Simulation summary

According to PBEsol, the (10-10) surface of CsCaI3 in R-3c (7.5 Å film) has a surface energy γ of 0.20 J m-2.

At the HSE06 level, neutral Au on the Ga site (AuGa) in GaAu3Sr2 in Pmm2 (24-atom cell, chemical potentials of the pure elements) (remark: doubtful: it includes the strain energy of another functional's geometry) shows a ΔEf of -0.11 eV.

At the LDA level, the MoTa (100) surface in C2/m (thickness t = 11.9 Å) shows a computed Eg of 0.00 eV.

According to PBEsol, substitutional Lu on the Mo site (LuMo) in MoP in P3m1 (site fraction 1/18) has an electronic density of states near the Fermi level (within about 0.4 eV) of 0.416 states/eV per atom.

According to optB88-vdW, HfW3Mo4N8 in Pm (remark: doubtful: it includes the strain energy of another functional's geometry) has a ΔEf of -0.66 eV atom⁻¹.

At the r2SCAN level, substitutional Sb on the Te site (SbTe) in Hg3CdSeTe3 in R3m (site fraction 1/12) shows a computed gap between the highest occupied and lowest unoccupied levels of 0.000 eV.

According to PBEsol, the (110) surface of Ag13In2 in P-1 (7.8 Å film) has a surface energy γ of 1.14 J m-2.

According to LDA, neutral Ni on the Al site (NiAl) in AlGa3Ni3Pd in R3 (32-atom cell, chemical potentials of the pure elements) (remark: doubtful: it includes the strain energy of another functional's geometry) has a ΔEf of 2.19 eV.

According to GAM, the (110) surface of Ru2Rh2NiAl5 in P4mm (4.2 Å film) has an electronic density of states near the Fermi level (within about 0.2 eV) of 0.818 states/eV per atom.

According to HISS, the (100) surface of GaAlBAs3 in Imm2 (3.8 Å film) has a computed direct band gap of 2.342 eV.

According to v2-sregTM, the CdZr (110) surface in P4/nmm (thickness t = 6.5 Å) has a computed Eg of 0.00 eV.

At the rVV10 level, Te2SeO7 in Pmn21 shows an atomic volume of 15.6 Å³ per atom.

According to PET-MAD-S 1.6 (machine-learned potential), the (10-11) surface of Au4In2Sb in R-3m (9.4 Å film) has a surface energy γ of 0.50 J m-2.

At the r2SCAN level, P substituting for O (4-fold site) in Sr3Sc2O5Te in P4/mmm (10% P) shows a M_tot per cell of 1 μB and a maximum site-projected spin moment of 0.451 μB.

At the r2SCAN level, Ga2PAs in Pmc21 shows a lattice parameter a of 3.932 Å, a cell parameter along the b axis of 7.867 Å and a unit-cell parameter c of 11.10 Å.

According to HSE06, HfMgN2 in P3m1 (remark: doubtful) has a hole conductivity effective mass (directional harmonic mean) of 0.504 m0.